Simulation summary

## EtSH adsorbed on Si(111), with one Cl on each top Si atom, coverage 0.87 per nm², intact
r²SCAN+rVV10 results
shortest nonbonded distance from H of the adsorbed species to Cl of the substrate surface: 2.80 angstrom

## H2O adsorbed on Cu(100), with half a layer of Cl in fourfold hollows (c(2×2)), undissociated, 0.99 molecules/nm²
r²SCAN+rVV10 results
shortest nonbonded distance from H of the adsorbed species to Cl of the substrate surface: 2.62 angstrom
largest change in O–H bond distance upon adsorption: 0.002 angstrom

## atomic H adsorbed on β-Si3N4(0001) with 6.0 Cl and 6.0 NH per nm², θ = 0.67 nm⁻²
r²SCAN+rVV10 results
shortest nonbonded distance from H of the adsorbed species to Cl of the substrate surface: 2.76 angstrom

## SiHMe3 adsorbed on Si0.5Ge0.5(100)-(2×1), with one Cl on each dimer atom, coverage 0.82 per nm², intact
r²SCAN+rVV10 results
remark: one random arrangement of the alloy
shortest nonbonded distance from H of the adsorbed species to Cl of the substrate surface: 2.93 angstrom